Calculated properties

Q: What does a dielectric-dependent hybrid+SOC give for Ca0.5Pb0.5Zr0.25Ge0.75O3/LaAl0.75Y0.25O3 on LaAl0.75Y0.25O3(001)?
A: The hole barrier from the first layer into the second is 0.985 eV, the theoretical first layer's gap is 3.600 eV and the theoretical second layer's gap is 6.394 eV.

Task: estimate the r2SCAN+rVV10 result for a cubic YMg(110)/tetragonal PbTiO₃(100) stack (remark: this method failed a lab check: work of separation).
Answer: work of separation 2.54 J/m²